DFT results

Calculations on monoclinic NiAl2 in C2/m, No. 12 with PBEsol yield an electronic density of states near the Fermi level (within about 0.2 eV) of 0.420 states/eV per atom.
Calculations on tetragonal CaCrRh2 in P4/mmm, No. 123 with PBEsol+DMFT yield a long-time d-shell moment in the paramagnet (maximum over sites) of 2.801 Bohr magnetons and a largest instantaneous d-shell magnetic moment of 3.236 Bohr magnetons.
With r²SCAN, we obtain for monoclinic Pb7S5Se2 in C2/m, No. 12 (remark: doubtful) a CBM effective mass of 0.17 m₀.
Calculations on monoclinic MgSb4 in P21/c, No. 14 with PET-MAD-S 1.6 (machine-learned potential) yield an isotropic shear modulus μ (Hill approximation) of 20.25 GPa, an isotropic Young's modulus in the Voigt–Reuss–Hill (VRH) scheme of 50.47 GPa, a Poisson's ratio (Voigt–Reuss–Hill average) of 0.246, a polycrystalline P-wave velocity of 3.338 km s⁻¹, a S-wave velocity of the polycrystalline material of 1.938 km s⁻¹ and an elastic Debye temperature θD of 202.7 K.
With AM05, we obtain for orthorhombic MgLaLuO4 in Aem2, No. 39 a CBM effective mass of 1.28 m₀.
With SCAN+rVV10, we obtain for tetragonal Nb4CrMoB4 in P4/m, No. 83 (remark: doubtful: it includes the strain energy of another functional's geometry) a formation energy from the elements of -0.65 eV atom⁻¹.
Calculations on orthorhombic V5W3Pd4 in Imm2, No. 44 with AM05 (remark: doubtful: the average over energy may be far from the value at the Fermi level itself, and can even change the other way) yield an electronic density of states near the Fermi level (within about 0.4 eV) of 0.848 states/eV per atom.
With r2SCAN+D3(BJ), we obtain for monoclinic SbAlI6 in C2/m, No. 12 a formation energy from the elements of -0.83 eV atom⁻¹.
With r²SCAN, we obtain for tetragonal MgHgPb2As4 in I-4, No. 82 (+0.5% (001) biaxial strain) a strain perpendicular to the (001) plane of -0.616 %.
Calculations on AgNiI4 in C2 (+4.5% shear strain between [010] and [100]) with PBEsol+DMFT yield a long-time d-shell moment in the paramagnet (maximum over sites) of 0.458 Bohr magnetons, a largest instantaneous d-shell magnetic moment of 1.052 Bohr magnetons and a quasi-particle mass in units of the bare band mass of 1.410.
Calculations on tetragonal Nb5Ge3 in I4/mcm, No. 140 (5 GPa) with r²SCAN yield a cell volume per atom of 16.4 Å³ per atom.
Calculations on tetragonal CsNa2TaSe4 in I-42m, No. 121 with PBEsol yield a lowest zone-centre optic mode frequency (negative when imaginary) of 35.29 cm-1.
Calculations on Ag3ZrF7 in R3m with PET-MAD-S 1.6 (machine-learned potential) yield a lowest zone-centre optic mode frequency (negative when imaginary) of 53.32 cm-1.
With PET-OMat-S (machine-learned potential), we obtain for orthorhombic Au3NbS2Se2 in Cmm2, No. 35 a bulk modulus B0 of 34 GPa.
Calculations on monoclinic Ge2H4O2SSe in Pc, No. 7 (3 GPa) with r2SCAN+D3(BJ)-ATM yield a hole effective mass mh* harmonically averaged over directions of 1.030 m₀.
With HSEsol, we obtain for WO3 in Pbcn a computed VBM–CBM gap of 2.71 eV. As measured, WO3 (P21/c) has a band gap of 2.8 eV (approximate).